Simulation summary

4H-SiC (P6_3mc), defect pair of a Sc dopant on a Si site and an O dopant on a C site (ScSi–OC), 4H, charge state 0, S = 1/2, hexagonal C and quasi-cubic Si sites, approximately C1 symmetry by r2SCAN on HSE06 geometries -> spin population summed over all C atoms 0.20 electrons, spin population summed over all O atoms 0.10 electrons, spin population summed over all Sc atoms 0.09 electrons, spin population summed over all Si atoms 0.61 electrons
HfZrO4 (Pc), defect pair of a Ti dopant on a Hf site and a C dopant on an O site (TiHf–CO), polar orthorhombic, layer-by-layer Hf/Zr ordering on (001), defect charge +1, total spin 1/2, O site (nearest neighbors: 2 Hf + 1 Zr, avg. 2.11 Å), defect point group ≈ C1 by r2SCAN on HSE06 geometries (remark: this charge is never the stable one) -> spin population summed over all C atoms 0.60 electrons, spin population summed over all Hf atoms 0.06 electrons, spin population summed over all O atoms 0.27 electrons, spin population summed over all Ti atoms -0.03 electrons, spin population summed over all Zr atoms 0.10 electrons